PtZn8 [I4/mmm, tetragonal] by r2SCAN => stiffness matrix element C11 160 GPa, stiffness matrix element C12 86.9 GPa, stiffness matrix element C13 95.7 GPa, stiffness matrix element C33 153 GPa, stiffness matrix element C44 34.6 GPa, stiffness matrix element C66 30.0 GPa